Calculated properties

formula  case  theory  remark  ¹⁷O HFC principal value A_ii (lowest in magnitude) [MHz]  intermediate-magnitude principal value of the ¹⁷O hyperfine tensor [MHz]  oxygen-17 hyperfine interaction tensor eigenvalue farthest from zero [MHz]  core contribution to the ¹⁷O Fermi contact term [MHz]
ferroelectric orthorhombic HfO2  H–Ta complex (H_i–Ta_Hf), charge -1, spin 1/2, about C1 symmetry, nucleus: O with 3 Hf at 2.08 to 2.45 Å, 1 H at 2.09 Å and 1 Ta at 2.20 Å, 2.2 Å from the atom with the most spin  HSE  the electron may be partly the host's own  3.38  5.95  -8.24  1.59